formula	symmetry	case	theory	remark	work function [eV]
europium gold germanide (EuAu2Ge2)	I4/mmm, No. 139	(100) face, 4.4 Å thick	LDA+U+SOC	-	4.5
scandium copper sulfide (Sc2CuS)	-	(110)-oriented film, slab thickness of about 10 Å, surface indexed in the ordered cell	DFT-PBEsol	-	3.0
intermetallic Mg8In3	C2/m, No. 12	(100) face, 9.6 Å thick	DFT (r2SCAN)	-	3.7
intermetallic Ag3Cu4	Cm, No. 8	(010) face, 6.9 Å thick	vdW-DF3-opt2	-	4.5
intermetallic SrCuIn3	I4mm, No. 107	(100) face, 6.7 Å thick	DFT (r2SCAN)	-	3.7
intermetallic Y3NiIn5	-	(10-10)-oriented film, ≈13-Å-thick layer with the outermost In substituted by Tl, indices in the ordered crystal's lattice basis	hybrid DFT (HSE06)	doubtful	3.7
tin copper oxide (Sn3CuO4)	-	arsenic incorporated on the oxygen sublattice (next to 1 Cu) in a sheet, 12.5% As doping	DFT-PBEsol	-	4.9
RuCo2Ni3Al6	P2/m	(100) surface, 6.0 Å film	DFT-PBEsol	-	4.9
intermetallic Ag2Cu3Al2	C2/m, No. 12	(001) face, 20.8 Å thick	vdW-DF2	-	4.6
zirconium nitride (Zr4N)	Cmce, No. 64	(110) face, 8.4 Å thick	DFT (r2SCAN)	-	3.0
intermetallic LaRhAgGa2	P4/nmm, No. 129	(100) face, 8.6 Å thick	OFR2	-	3.8
Hf2Mo3Ge4	P21/c	(010) surface, 10.2 Å film	DFT (r2SCAN)	-	3.9